Q: What does transition-state theory on optB88-vdW//r2SCAN+rVV10 give for tris(acetylacetonato)iridium adsorbed on amorphous Si3N4 with 4.3 NH2 and 4.3 NH per nm² (2.33 nm² cell, gas at 10 Pa) (remark: not checked against measurements; one patch of a glass that a learned potential made; the slab has a lower form)?
A: The log10(equilibrium coverage) of the molecularly adsorbed species at 250 °C, as a fraction of sites and with reactions neglected is -4.5.